Calculated properties

AM05 gives copper zinc aluminum selenide (Cu<sub>2</sub>ZnAl<sub>2</sub>Se<sub>5</sub>) (Cm, no. 8) a m<sub>e</sub>* of 0.12 m0.

SCAN+rVV10 gives TlCl2Br (Cm) a m<sub>e</sub>* of 0.46 m0.

DFT (r2SCAN) predicts that sodium barium tantalum oxide (NaBa<sub>2</sub>TaO<sub>5</sub>) (Immm, no. 71) has a m<sub>e</sub>* of 0.52 m0.

r2SCAN+D3(BJ) predicts that Hf<sub>3</sub>S<sub>4</sub>Se<sub>2</sub> (P3m1, no. 156) has a m<sub>e</sub>* of 0.60 m0.

SCAN gives scandium gallium aluminum nitride (ScGaAl<sub>2</sub>N<sub>4</sub>) (P3m1, no. 156) a m<sub>e</sub>* of 0.97 m0.

TASK gives strontium platinum selenide (Sr<sub>2</sub>PtSe) (P4/mmm, no. 123) a m<sub>e</sub>* of 0.26 m0.

rev-vdW-DF2 predicts that Al<sub>7</sub>P<sub>4</sub>Sb<sub>3</sub> (R3m, no. 160) (remark: doubtful: the gap is so narrow that the bands may be inverted) has a m<sub>e</sub>* of 0.37 m0.

MS0 predicts that KCu<sub>3</sub>SSe (P3m1, no. 156) has a m<sub>e</sub>* of 0.38 m0.

hybrid DFT (HSE06) gives GaAl<sub>3</sub>InBAs<sub>6</sub> (Cm, no. 8) a m<sub>e</sub>* of 0.15 m0.

DFT (PBEsol) gives MgCd<sub>3</sub>HgSeTe<sub>4</sub> (Cm, no. 8) a m<sub>e</sub>* of 0.05 m0.

DFT (r2SCAN) gives strontium palladium oxide (SrPdO<sub>3</sub>) (Cmcm, no. 63) (remark: doubtful) a m<sub>e</sub>* of 1.34 m0.

DFT (PBEsol) gives KCaBN<sub>2</sub> (I-4m2, no. 119) a m<sub>e</sub>* of 0.52 m0.

DFT (LDA) gives CsLaSeTe (R3m, no. 160) a m<sub>e</sub>* of 0.58 m0.

optB86b-vdW gives BiSbS<sub>2</sub>Te (P2/m, no. 10) a m<sub>e</sub>* of 0.20 m0.

SCAN+rVV10 gives BiSb<sub>3</sub>Se<sub>6</sub> (Cm, no. 8) (remark: doubtful: the gap is so narrow that the bands may be inverted) a m<sub>e</sub>* of 0.13 m0.

r2SCAN+D3(BJ) gives cesium potassium lithium chloride (CsK<sub>2</sub>LiCl<sub>4</sub>) (Cmmm, no. 65) a m<sub>e</sub>* of 0.47 m0.

DFT (PBEsol) gives BaB<sub>2</sub>SiSe<sub>6</sub> (P1, no. 1) (remark: doubtful) a m<sub>e</sub>* of 0.45 m0.

DFT (r2SCAN) predicts that barium tin oxide (Ba<sub>2</sub>Sn<sub>3</sub>O<sub>8</sub>) (C2/m, no. 12) has a m<sub>e</sub>* of 0.38 m0.

DFT (r2SCAN) gives lithium lanthanum indium telluride (Li<sub>2</sub>LaInTe<sub>4</sub>) (P2/m, no. 10) a m<sub>e</sub>* of 1.16 m0.

mBEEF predicts that rubidium sodium aluminum fluoride (Rb<sub>2</sub>NaAlF<sub>6</sub>) (P-3m1, no. 164) has a m<sub>e</sub>* of 0.62 m0.

hybrid DFT (HSE06) gives Cs<sub>2</sub>Ag<sub>2</sub>SeTe (P-6m2, no. 187) a m<sub>e</sub>* of 0.15 m0.

DFT (LDA) predicts that calcium silver tin selenide (CaAg<sub>2</sub>SnSe<sub>4</sub>) (I-4, no. 82) has a m<sub>e</sub>* of 0.09 m0.

DFT (PBEsol) predicts that Ba4RhAsBrCl (P2/m) has a m<sub>e</sub>* of 0.41 m0.

OFR2 predicts that ZnAlPTe (R3m, no. 160) has a m<sub>e</sub>* of 0.35 m0.